At the CCSD(T)//ωB97X-D3(BJ) level, the gas-phase DEA reaction ZnClBr + e⁻ → ZnBr⁻ + Cl (remark: not checked against measurements) shows a 0 K thermochemical threshold energy of 2.20 eV. At the rev-vdW-DF2//r2SCAN+rVV10 level, the etch step (*O)3Si(OH) + SF4(g) → (*O)3SiF + SF3(OH)(g) (SF4 replacing OH) on a-SiO$_{2}$ surface, OH coverage 4.1 nm⁻² (Si site with initial Si–O bond lengths of 1.59, 1.61, 1.64 and 1.65 Å, cell area 1.45 nm²) (remark: r2SCAN+rVV10 missed its lab check on barriers; one patch of a glass that a learned potential made; one site of one small amorphous model; the surface is metastable, as it has a lower form) shows an E(TS) − E(adsorbed state) of 1.11 eV, an E$_{TS}$ relative to the separated reactants of 0.65 eV and a transition-state energy relative to the adsorbed products of 1.19 eV. At the RPBE + Boltzmann transport level, B2 RhZn (remark: the same calculation in r2SCAN missed its lab check) shows an electron mean free path λ at 295 K, from the ρλ product and the phonon-limited resistivity of 13.5 nm and an electronic mean free path at 295 K, weighted by contribution to the current of 15.2 nm. According to r2SCAN meta-GGA, a Nb-on-Si substitution ($\mathrm{Nb_{Si}}$) in 3C-SiC (F$\bar{4}$3m, no. 216) has a N$_{unpaired}$ (q = +1) of 0.0 and a N$_{unpaired}$ (q = 0) of 1.